First-principles data

Q: What does r²SCAN+rVV10 give for Li2HgBi [Fm-3m]?
A: The unscreened plasma frequency along a is 6.67 eV, the b-axis plasma frequency is 6.67 eV, the ω_p,c is 6.67 eV and the maximum plasma frequency over all directions is 6.67 eV.

Task: estimate the r²SCAN+rVV10 result for Na6GaGe2 [C2/m].
Answer: unscreened plasma frequency along a 1.68 eV, b-axis plasma frequency 5.26 eV, ω_p,c 2.69 eV and maximum plasma frequency over all directions 5.26 eV